When CH2OH adsorbed on Ir(111) precovered with 1.9 (Cp) per nm² (1.61 nm² cell) is calculated with rev-vdW-DF2 (remark: the layer has a lower arrangement that the search missed), the closest C(ads)–Ir(surf) contact is 2.08 angstrom, the closest O(ads)–Ir(surf) contact is 2.35 angstrom, the d(C–H) in the adsorbate is 1.10 angstrom, the d(C–O) in the adsorbate is 1.48 angstrom and the d(O–H) in the adsorbate is 0.99 angstrom.